crystal  space group  case  method  result
BaIrIn2  R3m, rhombohedral  (11-20) face, 9.3 Å thin film  HSEsol  work function φ 3.31 eV
SrCo2GeP  I4mm, tetragonal  Zn substituting for Ge, on 1 of 5 sublattice sites  PBEsol+DMFT  largest paramagnetic-state d-shell local moment at long times 0.142 μB; maximum short-time (τ = 0) d-shell moment 1.388 μB
LiTbSe2  R-3m, rhombohedral  (11-20) face, 4.0 Å thin film  DFT-HSE06  conduction band minimum below the vacuum level 2.48 eV
Sc2RuCo  P4/mmm, tetragonal  (110) face, 11.1 Å thin film  HISS  theoretical bandgap 0.00 eV